Cl-terminated Si(100)-(2×1) (one Cl per dimer atom), one impact of a neutral 50 eV Ar atom, incident along the normal, on a line that passes 0.51 Å from Cl 1.9 Å above the top and 0.27 Å from Si at the top, slab at 0 K; PBEsol on r²SCAN geometries (remark: not checked against measurements; one trajectory, not a mean); lasting energy change (of the relaxed slab and whatever left it, at rest, over the untouched slab and the free projectile): 5.38 eV